MnCoBi2O6 [R3] was studied in r2SCAN+U, without spin-orbit coupling, over all directions, where its conduction-band effective mass equals 0.70 m₀. MoZrLi2O6 [R3] was studied in r2SCAN+U, where its bulk modulus B_0 equals 110 GPa. the BiZnPd6 (112) surface [P4/mmm] was studied in DFT (r2SCAN), where its E_surf equals 1.16 J m-2. Ba2TaNb4O9 [P4/mmm] was studied in DFT (r2SCAN), where its calculated density equals 7.54 g cm⁻³, its energy relative to competing phases equals -8 meV/atom, its cohesion energy equals 6.80 eV/atom and its electronic DOS g(E_F) equals 0.14 per eV per atom. Within DFT-PBEsol, ScTiN2 [I41/amd] is found to have a cell volume per atom of 10.1 A^3/atom. ordered Ga0.25Al0.75Sb [P-43m] was studied in strained cells' stresses (r2SCAN+rVV10), where its AMSET input longitudinal modulus equals 101 GPa. Within r2SCAN+rVV10, LiSiB6 [Cmce] is found to have a cell volume per atom of 8.8 A^3/atom. Au2Na3 [R-3c] was studied in DFT (r2SCAN), where its E_f equals -0.32 eV/atom. Ga3Lu [P6_3/mmc] was studied in DFT (r2SCAN), where its phonon-limited resistivity along the most conductive direction at 300 K equals 11.43 uOhm cm, its ρ_max/ρ_min over crystal directions equals 2.35, its Ziman resistivity ρ_e-ph at T = 77 K (r²SCAN) equals 3.42 uOhm cm, its phonon-limited temperature coefficient of resistivity α (r2SCAN, 300 K) equals 0.351 % per K, its Drude mean free time of electrons at 300 K from the r2SCAN functional equals 10.7 fs and its r2SCAN plasma frequency equals 4.96 eV. YTb4N3 [R-3m] was studied in DFT (r2SCAN), where its cell volume per atom equals 19.6 A^3/atom. MnNiTl2O6 [R3] was studied in r2SCAN+U, where its electron DOS mass equals 0.21 m₀, its hole density-of-states effective mass equals 3.96 m₀, its closest approach in energy of the next band to the lowest conduction band in the vicinity of the CBM equals 1.42 eV, its smallest principal value of the conduction-band effective mass tensor equals 0.25 m₀, its electron effective mass in the heaviest direction equals 0.36 m₀ and its splitting between the spin-up and spin-down conduction band minima equals 0.04 eV. AlSbO4 [I4_1md] (temperature: 300) was studied in Boltzmann equation in r2SCAN, where its average lattice thermal conductivity at 300 K from the Boltzmann transport equation with r2SCAN equals 28.57 W m-1 K-1, its lowest directional κ_L at 300 K (r2SCAN) equals 27.2 W m-1 K-1, its max/min LTC anisotropy at 300 K (DFT-r2SCAN + BTE) equals 1.15, its average phonon broadening relative to mode frequency at 300 K from the BTE with the r2SCAN functional equals 0.74 % and its wave-like tunneling fraction of the lattice thermal conductivity at 300 K from the Boltzmann transport equation with r2SCAN equals 1.82 %.